First-principles data

At the GGA-PBEsol level, a neutral Ag vacancy in AgCu3Al2 (P3m1) (54-atom cell) shows a D(E) averaged from about 0.4 eV below to about 0.4 eV above EF of 0.306 states/eV per atom.
At the DFT-LDA level, monoclinic TaNbAl2F10 (C2/m, no. 12) (remark: doubtful: it includes the strain energy of another functional's geometry) shows an E_f of -2.8 eV/atom.
According to r2SCAN meta-GGA, hexagonal Co3Zn (11-20) (P-6m2, no. 187) (6.3 Å film) has an average nearest-neighbor distance of 2.397 angstrom, a z_max − z_min of the slab's atomic positions of 5.269 angstrom and a shortest nearest-neighbor distance of 2.351 angstrom.
At the HSE03 level, orthorhombic Mn4BeSn7 (Immm, no. 71) (middle pair) shows a D(E) averaged from about 0.4 eV below to about 0.4 eV above EF of 0.447 states/eV per atom, a spin polarization near the Fermi level of -33.87 %, a total spin moment ms of the cell of 26.31 Bohr magnetons and a largest local magnetic moment (spin contribution) of 3.663 Bohr magnetons.
At the DFT-LDA level, monoclinic In3Ga3P2As4 (Pm, no. 6) shows a calculated Eg of 0.0 eV.
According to SG4, monoclinic Pd3Pt3Ge8 (P2/m, no. 10) (remark: doubtful: it includes the strain energy of another functional's geometry) has an E_f of -0.4 eV/atom.
According to r2SCAN meta-GGA, antimony substituting for sulfur (Sb_{S}) (next to 3 Sn) in monoclinic ZrSn3S4Se4 (C2/m, no. 12) (1 in 8) has an a-axis length of 13.08 angstrom, a b-axis lattice constant of 7.658 angstrom, a unit-cell parameter c of 7.951 angstrom, an average bond length at the dopant site (3 nearest neighbors) of 2.555 angstrom and a change in average atomic volume of 6.963 %.
At the BEEF-vdW level, a neutral Si-on-Sn antisite (next to 4 Ge) in SnGe4Si (Pm) (24-atom cell) shows a D(E) averaged from about 0.4 eV below to about 0.4 eV above EF of 0.057 states/eV per atom.
According to r²SCAN+SOC, a neutral vacancy on the lead sublattice (V_{Pb}) in tetragonal Cs2AgPbCl6 (I4/mmm, no. 139) (40-atom cell) has a D(E) averaged from about 0.4 eV below to about 0.4 eV above EF of 0.173 states/eV per atom.
According to SOGGA11, a neutral Hf vacancy in HfZrTiTe6 (P3m1) (36-atom cell) has a D(E) averaged from about 0.4 eV below to about 0.4 eV above EF of 0.486 states/eV per atom.
At the BEEF-vdW level, gold substituting for cobalt (Au_{Co}) in tetragonal Ti2Mn2IrCoGe2 (P-4m2, no. 115) (1 in 4) (remark: doubtful: it includes the strain energy of another functional's geometry) shows a substitution energy E_sub of 2.1 eV.
At the GGA-PBEsol level, Sc2RhZn (P4/mmm) shows an average volume per atom of 17 Å³/atom.
According to HSE06 hybrid DFT, monoclinic CsZnBr3 (001) (C2/m, no. 12) (11.6 Å film) has an EA of 2.0 eV.
According to r²SCAN+D3(BJ), a neutral Ta vacancy in Ta2VO6 (C2/m) (36-atom cell) has a total spin moment ms of the cell of 7 Bohr magnetons and a largest local magnetic moment (spin contribution) of 1.626 Bohr magnetons.
At the GGA-PBEsol level, hexagonal Ba2Au6Ge3 (P-62m, no. 189) shows a K0 of 72 GPa.
At the optPBE-vdW level, strontium substituting for cesium (Sr_{Cs}) (5-fold site) in triclinic Cs3MnO3 (P1, no. 1) (1 in 12) shows a calculated widest band gap in the vicinity of the Fermi level of 0.557 eV and a calculated E_LUMO − E_HOMO of 0.059 eV.
At the GGA-PBEsol level, a neutral vacancy on the sodium sublattice (V_{Na}) in tetragonal NaMg2AlS4 (I-42m, no. 121) (64-atom cell, from the pure elements) shows a ΔEf of 3.6 eV.
At the GGA-PBEsol level, trigonal Ni2CuIn2 (10-10) (P-3m1, no. 164) (10.7 Å film) shows a D(E) averaged from about 0.2 eV below to about 0.2 eV above EF of 0.565 states/eV per atom.
At the r2SCAN meta-GGA level, trigonal Nb3VN4 (P3m1, no. 156) shows an a-axis length of 3.139 angstrom and a unit-cell parameter c of 11.69 angstrom.
At the HISS level, Ta4Cr7Mo (C2221) (middle pair) shows a D(E) averaged from about 0.4 eV below to about 0.4 eV above EF of 0.525 states/eV per atom.
At the GGA-PBEsol level, lanthanum substituting for strontium (La_{Sr}) in monoclinic Sr2VPO7 (Cm, no. 8) (1 in 6) shows a total spin moment ms of the cell of 1 Bohr magnetons and a largest local magnetic moment (spin contribution) of 0.272 Bohr magnetons.
According to HSE06 hybrid DFT, orthorhombic Mg3Ga2Al (010) (Ibam, no. 72) (21.3 Å film) (remark: doubtful) has a workfunction of 3.6 eV.
At the HSE06 hybrid DFT level, orthorhombic Mn3B4 (100) (Immm, no. 71) (7.3 Å film) shows a magnetization M of 1.3 μ_B/atom.
At the HSE06 hybrid DFT level, triclinic Rh6Sn6SbS5 (P1, no. 1) (close pair) shows a calculated E_LUMO − E_HOMO of 0.000 eV.
According to DFT-LDA, orthorhombic Ba6Au2Al (Fmmm, no. 69) has a D(E) averaged from about 0.2 eV below to about 0.2 eV above EF of 0.928 states/eV per atom.
At the r2SCAN meta-GGA level, a neutral Zr vacancy in ZrZnGa2 (P4/mmm) (32-atom cell, from the pure elements) (remark: doubtful) shows a ΔEf of 2.6 eV.
At the GGA-PBEsol level, neutral calcium on the iridium site (Ca_{Ir}) in tetragonal CaIrCoSi2 (I-4m2, no. 119) (25-atom cell) shows a D(E) averaged from about 0.4 eV below to about 0.4 eV above EF of 0.547 states/eV per atom.
At the GGA-PBEsol level, neutral tantalum on the niobium site (Ta_{Nb}) (site 4 of 5) in tetragonal TaNb14Rh (P4/mmm, no. 123) (32-atom cell) shows a D(E) averaged from about 0.4 eV below to about 0.4 eV above EF of 1.119 states/eV per atom.
At the GGA-PBEsol level, tellurium substituting for sulfur (Te_{S}) in tetragonal Nb5S4 (I4/m, no. 87) (1 in 12) shows a D(E) averaged from about 0.4 eV below to about 0.4 eV above EF of 0.505 states/eV per atom.
According to BEEF-vdW, manganese substituting for cobalt (Mn_{Co}) (12-fold site) in cubic Co21B6Sn2 (Fm-3m, no. 225) (1 in 21) (remark: doubtful: it includes the strain energy of another functional's geometry) has a substitution energy E_sub of 0.2 eV.
According to HSE06 hybrid DFT, a neutral Si-on-Ge antisite in HfGe2SiO8 (C2/m) (24-atom cell) has a calculated widest band gap in the vicinity of the Fermi level of 4.356 eV and a calculated E_LUMO − E_HOMO of 4.356 eV.
At the r²SCAN+SOC level, cubic HfZrRuCo (110) (F-43m, no. 216) (4.5 Å film) shows a D(E) averaged from about 0.2 eV below to about 0.2 eV above EF of 0.828 states/eV per atom, a largest local magnetic moment (spin contribution) of 1.085 Bohr magnetons and a max. abs. orbital moment on a single atom of 0.073 Bohr magnetons.